DFT results

r2SCAN run on FeSi-type CoSi finished: volume = 10.5 Å³ per atom